First-principles data

According to PET-OMat-S+D3(BJ) (machine-learned potential), Hf3S4Se2 (C2/m, monoclinic) has a volume of 22.5 A^3/atom.